First-principles data

crystal, case, theory, remark, result
Si–O bond cleavage in Si(OH)F₂-OSiH₃ (a cluster model of SiO₂) by aqueous NH₂OH attacking through its O atom, "associative attack at 1 molar etchant, with 3 more water molecules included explicitly", LC-ωPBE-D3(BJ)/SMD//B3LYP-D4, this method missed its lab check, "Gibbs free energy of the reactant complex relative to the separated reactants at 25 °C 7.9 kJ/mol; G_rel of the 1st TS (forming Si–O bond, 25 °C, zero at separated reactants) 22.1 kJ/mol; G_rel of the 1st intermediate (adduct, T = 25 °C, referenced to separated reactants) -3.5 kJ/mol; free energy of the second transition state (formation of the Si–O bond) relative to the isolated reactants at 25 °C 38.8 kJ/mol; Gibbs free energy of the second intermediate (adduct) relative to the separated reactants at 25 °C 24.5 kJ/mol; G_rel of the 3rd TS (3 H transfers, T = 25 °C, separated reactants as reference) 52.5 kJ/mol"
"SiF₃–CH₃ + HF (aqueous Si–C cleavage, low-k organosilicate cluster model)", "associative attack at 1 molar etchant, with 3 more water molecules included explicitly", r²SCAN-D4/SMD//B3LYP-D4, this method missed its lab check, "Gibbs free energy of the reactant complex relative to the separated reactants at 25 °C 29.7 kJ/mol; ΔG(separated reactants → TS1) for Si-F formation with 2 H transfers at 25 °C 37.7 kJ/mol; ΔG_IM relative to the sum of the isolated reactants (adduct intermediate, T = 25 °C) 23.0 kJ/mol; Gibbs energy of the second transition state relative to the separated reactants (Si-O forms, Si-C breaks and 2 H transfers, 25 °C) 124.7 kJ/mol; G(product complex) − G(separated reactants) at 25 °C -75.1 kJ/mol"
aqueous cleavage of the Si-O bond of Si(CH3)3-OSi(OH)3 (a cluster model of a silylated oxide or low-k film) by two HF, "adduct-free direct pathway, 1 M etchant as a preformed complex, 3 added explicit waters", r²SCAN-D4/SMD//B3LYP-D4, this method missed its lab check, Gibbs free energy of the reactant complex relative to the separated reactants at 25 °C 20.3 kJ/mol; ΔG(25 °C) for separated reactants → TS (Si–O cleavage with Si–F formation and 5 H transfers) 86.8 kJ/mol; G(product complex) − G(separated reactants) at 25 °C 10.0 kJ/mol
HF₂⁻ attack on Ge(GeH₃)₂(SiH₃)–H (molecular model of SiGe) in water with rupture of the Ge–H bond, "direct reaction in 1 M etchant without forming an adduct, 3 extra explicit solvent waters", ωB97M-V/SMD//B3LYP-D4, this method missed its lab check, "Gibbs free energy of the reactant complex relative to the separated reactants at 25 °C 26.1 kJ/mol; transition-state Gibbs energy with respect to the separated reactants at 25 °C (Ge-F bond forming, Ge-H bond breaking, hydrogen transfer) 134.3 kJ/mol; G(product complex) − G(separated reactants) at 25 °C 24.8 kJ/mol"
aqueous cleavage of the Si-Si bond of Si(OSiH3)(SiH3)2-SiH3 (a cluster model of silicon under its native oxide) by HF, "associative attack at 1 molar etchant, with 3 more water molecules included explicitly", PBE0-D3(BJ)/SMD//B3LYP-D4, this method missed its lab check, "Gibbs free energy of the reactant complex relative to the separated reactants at 25 °C 27.6 kJ/mol; ΔG(separated reactants → TS1) for Si-F formation with 2 H transfers at 25 °C 74.0 kJ/mol; ΔG_IM relative to the sum of the isolated reactants (adduct intermediate, T = 25 °C) 63.1 kJ/mol; relative Gibbs energy of TS2 at 25 °C (Si-Si bond cleavage and 2 H transfers, separated reactants = 0) 102.9 kJ/mol; G(product complex) − G(separated reactants) at 25 °C -41.3 kJ/mol"
the aqueous cleavage of the Si-O bond of SiF3-OSi(OH)F2 (a cluster model of SiO2) by HF2⁻, "3 further explicit waters, etchant at 1 mol/L, associative path", ωB97M-V/C-PCM//B3LYP-D4, this method missed its lab check, "Gibbs free energy of the reactant complex relative to the separated reactants at 25 °C 10.9 kJ/mol; ΔG(separated reactants → TS1) for Si-F formation with 2 H transfers at 25 °C 12.4 kJ/mol; G_rel of the 1st intermediate (adduct, T = 25 °C, referenced to separated reactants) -30.5 kJ/mol; ΔG_TS2 (Si-F bond forming + H transfer, T = 25 °C, relative to the free reactants) -21.2 kJ/mol; Gibbs free energy of the second intermediate (adduct) relative to the separated reactants at 25 °C -36.1 kJ/mol; ΔG(TS3, Si–O cleavage + H transfer) vs. separated reactants at 25 °C -44.6 kJ/mol"
aqueous cleavage of the Si-N bond of Si(SiH3)(NH2)2-NHSiH3 (a cluster model of silicon-rich nitride) by acid hydrolysis with H3O⁺, "associative attack at 1 molar etchant, with 3 more water molecules included explicitly", ωB97M-V/C-PCM//B3LYP-D4, this method missed its lab check, "Gibbs free energy of the reactant complex relative to the separated reactants at 25 °C -17.4 kJ/mol; G_rel of the 1st TS (forming Si–O bond, 25 °C, zero at separated reactants) -3.7 kJ/mol; G_rel of the 1st intermediate (adduct, T = 25 °C, referenced to separated reactants) -16.3 kJ/mol; Gibbs free energy of the second intermediate (adduct) relative to the separated reactants at 25 °C 9.2 kJ/mol; Gibbs energy ΔG at 25 °C of the third intermediate (an adduct) referenced to infinitely separated reactants -46.9 kJ/mol; G(product complex) − G(separated reactants) at 25 °C -99.8 kJ/mol"
"aqueous-phase Si–N bond cleavage by H2O, aided by F⁻, in the SiN_x model cluster Si(OH)₃-N(SiH₃)₂", "direct reaction in 1 M etchant without forming an adduct, 3 extra explicit solvent waters", ωB97M-V/SMD//B3LYP-D4, this method missed its lab check, "Gibbs free energy of the reactant complex relative to the separated reactants at 25 °C 5.2 kJ/mol; Gibbs energy at 25 °C of the activated complex (forming Si···O, breaking Si···N, transfer of H) minus that of the isolated reactants 95.7 kJ/mol; G(product complex) − G(separated reactants) at 25 °C -21.5 kJ/mol"
the aqueous oxidation of the Al-Sb bond of Al(OH)2(H2O)-SbH2 (a cluster model of AlSb) by Br2, "3 further explicit waters, etchant at 1 mol/L, one-step oxidation", ωB97M-V/C-PCM//B3LYP-D4, this method missed its lab check; includes the metal's uptake of water; the metal may hold too few waters, "Gibbs free energy of the reactant complex relative to the separated reactants at 25 °C -0.4 kJ/mol; Gibbs energy of the transition state relative to the separated reactants (Sb-Br forms, Al-Sb breaks and Br-Br breaks, 25 °C) 28.7 kJ/mol; G(product complex) − G(separated reactants) at 25 °C -316.4 kJ/mol"
"solution-phase Si-Si bond oxidation of SiH₂(SiH₃)-SiH₃ (Si cluster model, oxidizer: Cl₂, solvent: water)", "concerted oxidation with 3 additional explicit waters, etchant concentration 1 mol L⁻¹", DLPNO-CCSD(T)/CBS//B3LYP-D4 plus ωB97M-V/SMD solvation, this method missed its lab check, "Gibbs free energy of the reactant complex relative to the separated reactants at 25 °C 28.2 kJ/mol; Gibbs energy of the transition state relative to the separated reactants (Si-O forms, Si-Cl forms, Si-Si breaks, Cl-Cl breaks and 2 H transfers, 25 °C) 103.2 kJ/mol; G(product complex) − G(separated reactants) at 25 °C -340.0 kJ/mol"
Si–Si oxidation in SiH₂(OH)–SiH₃ (Si cluster model) by CH3COOOH(aq), "3 additional explicit water molecules, 1 M etchant, stepwise oxidation", r²SCAN-D4/SMD//B3LYP-D4, this method missed its lab check, "Gibbs free energy of the reactant complex relative to the separated reactants at 25 °C 16.4 kJ/mol; ΔG_IM relative to the sum of the isolated reactants (adduct intermediate, T = 25 °C) 54.1 kJ/mol; G_rel of TS2 (Si–O formation, Si–Si and O–O scission, 25 °C, zero at isolated reactants) 44.1 kJ/mol; G(product complex) − G(separated reactants) at 25 °C -510.0 kJ/mol"
aqueous cleavage of the Si-O bond of Si(CH3)3-OSiH3 (a cluster model of a low-k organosilicate) by water (helped by acetic acid), "direct reaction in 1 M etchant without forming an adduct, 3 extra explicit solvent waters", LC-ωPBE-D3(BJ)/SMD//B3LYP-D4, this method missed its lab check, "Gibbs free energy of the reactant complex relative to the separated reactants at 25 °C 22.5 kJ/mol; Gibbs energy of the transition state relative to the separated reactants (Si-O forms, Si-O breaks and H transfer, 25 °C) 101.7 kJ/mol; G(product complex) − G(separated reactants) at 25 °C 36.1 kJ/mol"
H₃O⁺-mediated Si–N bond hydrolysis in Si(CH₃)₂(NH₂)–NHSiH₃ (SiCN cluster model) in aqueous solution, "associative attack at 1 molar etchant, with 3 more water molecules included explicitly", r²SCAN-D4/SMD//B3LYP-D4, this method missed its lab check, "Gibbs free energy of the reactant complex relative to the separated reactants at 25 °C -25.3 kJ/mol; ΔG(separated reactants → TS1) for Si-O formation with 2 H transfers at 25 °C 10.0 kJ/mol; G_rel of the 1st intermediate (adduct, T = 25 °C, referenced to separated reactants) 3.9 kJ/mol; Gibbs free energy of the second transition state (H transfer) relative to the separated reactants at 25 °C 5.3 kJ/mol; Gibbs free energy of the second intermediate (adduct) relative to the separated reactants at 25 °C -42.2 kJ/mol; Gibbs free energy change from the isolated reactants to transition state 3 (silicon–nitrogen bond scission) at 25 °C -31.2 kJ/mol"
F⁻ attack on an In(OH)₂(H₂O)-NHIn(OH)₂(H₂O) cluster representing InN with In–N bond rupture in aqueous medium, "extra explicit waters: 3, etchant: 1 M, path: new group binds to the metal first", ωB97M-V/C-PCM//B3LYP-D4, "this method missed its lab check; includes the metal's uptake of water; the metal may hold too few waters; forms with a further bridge, which can be much lower, were left out", "Gibbs free energy of the reactant complex relative to the separated reactants at 25 °C -23.7 kJ/mol; G_rel of the 1st TS (forming In–F bond, 25 °C, zero at separated reactants) -8.4 kJ/mol; ΔG(separated reactants → intermediate) at 25 °C, with the bond still intact and a new ligand other than water on the metal -63.1 kJ/mol; ΔG of TS2 vs. separated reactants (In–N cleavage, 25 °C) 3.4 kJ/mol; G(product complex) − G(separated reactants) at 25 °C -21.8 kJ/mol"
the aqueous cleavage of the Ge-Si bond of Ge(OSiH3)2(SiH3)-SiH3 (a cluster model of SiGe under its native oxide) by HF2⁻, "3 further explicit waters, etchant at 1 mol/L, associative path", LC-ωPBE-D3(BJ)/SMD//B3LYP-D4, this method missed its lab check, "Gibbs free energy of the reactant complex relative to the separated reactants at 25 °C 29.5 kJ/mol; G_rel of the 1st intermediate (adduct, T = 25 °C, referenced to separated reactants) 36.6 kJ/mol; G(INT2) − G(separated reactants) at 25 °C (bond broken, new group on the center) 148.1 kJ/mol; G(product complex) − G(separated reactants) at 25 °C -15.8 kJ/mol"
Si–Si bond rupture in aqueous medium with HF₂⁻ as the etching species (silicon represented by the cluster SiH₂(OH)–Si(OH)₃), "associative attack at 1 molar etchant, with 3 more water molecules included explicitly", DLPNO-CCSD(T)/CBS//B3LYP-D4 plus ωB97M-V/SMD solvation, this method missed its lab check, "Gibbs free energy of the reactant complex relative to the separated reactants at 25 °C 5.0 kJ/mol; G(TS1) − G(separated reactants) for Si–F bond formation with H transfer at 25 °C 62.0 kJ/mol; G_rel of the 1st intermediate (adduct, T = 25 °C, referenced to separated reactants) 5.4 kJ/mol; free energy of the second transition state (formation of the Si–F bond) relative to the isolated reactants at 25 °C 84.3 kJ/mol; Gibbs free energy of the second intermediate (adduct) relative to the separated reactants at 25 °C 51.2 kJ/mol; Gibbs energy of the third transition state relative to the separated reactants (Si-Si breaks, 25 °C) 89.7 kJ/mol"